OFR2 predicts that the (10-11) surface of Sc2Hf2Co3 in R-3m (11.2 Å film) has a density of states within about 0.2 eV of the Fermi level of 0.667 states/eV per atom.

DFT (PBEsol) predicts that a (001)-oriented surface of RuNiSi in Pnma (10.4 Å thick film) has a density of states within about 0.2 eV of the Fermi level of 0.969 states/eV per atom.

HISS+SOC gives NbSiSe in P4/nmm a density of states within about 0.2 eV of the Fermi level of 0.290 states/eV per atom.

hybrid DFT (HSE06) predicts that a (010)-oriented surface of Zr₅CN₄ in Immm (4.6 Å thick film) (remark: doubtful) has a density of states within about 0.2 eV of the Fermi level of 0.452 states/eV per atom.

hybrid DFT (HSE06) gives a (001)-oriented surface of BaCuSi in P2₁3 (9.8 Å thick film) a density of states within about 0.2 eV of the Fermi level of 0.466 states/eV per atom.

DFT (PBEsol) predicts that the (110) surface of VRhSb in F-43m (8.5 Å film) has a density of states within about 0.2 eV of the Fermi level of 0.643 states/eV per atom, a spin polarisation near the Fermi level of 84.75 % and a largest spin moment on one atom of 1.732 μB.

vdW-DF-C09 gives a film with its surfaces parallel to the (0001) planes of Ta₅Mo₂ (film thickness ~13 Å, {111}-oriented with respect to the parent cubic axes, W in place of the outermost Ta) a density of states within about 0.2 eV of the Fermi level of 0.908 states/eV per atom.

optB86b-vdW gives Ti₂Al₃ in I4/mmm a density of states within about 0.2 eV of the Fermi level of 0.859 states/eV per atom.

DFT (PBEsol) gives a (010)-oriented surface of Au₃InSbBi in P2₁/m (4.1 Å thick film) a density of states within about 0.2 eV of the Fermi level of 0.429 states/eV per atom.

DFT (PBEsol) predicts that a (110)-oriented surface of Ta₂NbAsP₂ in Amm2 (9.5 Å thick film) has a density of states within about 0.2 eV of the Fermi level of 0.492 states/eV per atom.

DFT (r2SCAN) predicts that a (100)-oriented surface of YPtAg₂ in I4/mmm (4.0 Å thick film) has a density of states within about 0.2 eV of the Fermi level of 0.611 states/eV per atom.

DFT (r2SCAN) gives a (110)-oriented surface of TiNb₂Mo in Fm3̄m (11.3 Å thick film) (remark: doubtful) a density of states within about 0.2 eV of the Fermi level of 1.413 states/eV per atom.

DFT (r2SCAN) predicts that a film with its surfaces parallel to the (110) planes of TiTaMoIr (approximately 9 Å thick) has a density of states within about 0.2 eV of the Fermi level of 0.664 states/eV per atom.

DFT (r2SCAN) predicts that Rh₇Co₂ in P3̄1m (remark: not the ground state) has a density of states within about 0.2 eV of the Fermi level of 1.216 states/eV per atom, a spin polarisation near the Fermi level of -6.25 % and a largest spin moment on one atom of 2.253 μB.

DFT-LDA predicts that MnAgAl₂ in P4/mmm has a density of states within about 0.2 eV of the Fermi level of 0.506 states/eV per atom, a mean Fermi velocity of 4.080 10⁵ m/s, a spin polarisation near the Fermi level of -9.93 % and a largest spin moment on one atom of 2.109 μB.

DFT (PBEsol) gives the (110) surface of Mg3Gd in Fm-3m (5.1 Å film) (remark: not the ground state) a density of states within about 0.2 eV of the Fermi level of 1.373 states/eV per atom, a spin polarisation near the Fermi level of -31.56 % and a largest spin moment on one atom of 7.103 μB.